First-principles data

Compound	Case	Method	Remark	Site-averaged O K-edge XANES onset energy (32 sites, 0.25 Mb cross-section criterion, 1 eV broadening, energy scale aligned with the measured ZnO peak) [eV]	Minimum O K-edge absorption onset over 32 sites (cross-section threshold 0.25 Mb, 1 eV broadening, calibrated to the measured ZnO peak) [eV]	Photon energy at which the O K-edge absorption cross-section rises to 0.25 Mb (highest of 32 sites, 1 eV broadening, calibrated on the experimental ZnO peak) [eV]	1σ width of the distribution of O K-edge absorption onset energies over 32 sites [eV]	O K-edge XANES onset at 0.25 Mb (mean of the 5 sites with 2 Ga and 1 Zn nearest neighbours, broadened by 1 eV, energy scale aligned to the measured ZnO peak) [eV]	O K-edge XANES onset at 0.25 Mb (mean of the 5 sites with 2 In and 1 Ga nearest neighbours, broadened by 1 eV, energy scale aligned to the measured ZnO peak) [eV]
a-InGaZnO4 at a low density of 5.53 g/cm³	O atom (of those within 4 Å) whose 1s level changes most at an O vacancy (charge 0)	LAK with a full core hole on r²SCAN geometries	such values missed their lab check; a learned potential made the glass; some sites may ionize in a larger cell; some sites include a lasting rearrangement of the glass	531.81	530.85	532.72	0.50	532.27	531.46